Calculated properties

| formula | system | functional | remark | q_IAO(O) in the ground state [e] |
|---|---|---|---|---|
| nitrided SiO2 layer on the basal faces of 4H-SiC | O atom (bonded to 2 Si at 1.62 to 1.63 Å with an angle of 150°; 4.6 Å into the amorphous SiO2 from the interface at the Si face (0001) of 4H-SiC) in a stack | HSE06 | one small model of the interface | -0.91 |
| amorphous Al2O3 on an amorphous InGa3Zn2O8 substrate | O atom (bonded to 3 Al at 1.77 to 2.01 Å; 4.1 Å from the defect's centre; 4.1 Å into the amorphous Al2O3 from the interface) at an O vacancy (charge +2; 5.2 Å into the amorphous Al2O3 from the interface) in a stack | HSE06 | one small model of the interface | -0.88 |
| amorphous Al2O3 on an amorphous InGaZnO4 substrate | O atom (bonded to 3 Al at 1.79 to 1.81 Å; 2.8 Å from the defect's centre; 1.5 Å into the amorphous Al2O3 from the interface) at an O vacancy with added N (charge -1; 0.1 Å into the amorphous InGaZnO4 from the interface) in a stack | HSE06 | one small model of the interface; includes a wider rearrangement of the stack | -0.90 |
| amorphous Al2O3 on an amorphous SiO2 substrate | O atom (bonded to 2 Si at 1.60 to 1.61 Å with an angle of 150°; 2.4 Å from the defect's centre; 6.4 Å into the amorphous SiO2 from the interface) at an O vacancy (charge 0; 5.9 Å into the amorphous SiO2 from the interface) in a stack | HSE06 | one small model of the interface | -0.92 |
| SiO2/Si(001) stack (structure 4) | O atom (bonded to 2 Si at 1.63 to 1.64 Å with an angle of 138°; 3.4 Å from the defect's centre; 0.1 Å into the Si from the interface) at a Si dangling bond (backed by three Si, a centre of the Pb family) (charge -1; 1.1 Å into the Si from the interface) in a stack | HSE06 | one small model of the interface | -0.89 |
| Al2O3 on GaN(0001) | O atom (bonded to 3 Al at 1.81 to 1.85 Å; 2.6 Å from the defect's centre; 5.0 Å into the amorphous Al2O3 from the interface at the Ga face (0001) of GaN) at an O vacancy (charge +2; 3.6 Å into the amorphous Al2O3 from the interface at the Ga face (0001) of GaN) in a stack | HSE06 | one small model of the interface; the glass has partly ordered; includes a wider rearrangement of the stack | -0.88 |
| m-HfO2(001) on a-SiO2 | O atom (bonded to 3 Hf at 2.07 to 2.10 Å; 2.8 Å from the defect's centre; 3.2 Å into the monoclinic HfO2 from the interface) at an O vacancy with added 2 H (charge 0; 1.2 Å into the monoclinic HfO2 from the interface) in a stack | HSE06 | one small model of the interface | -0.75 |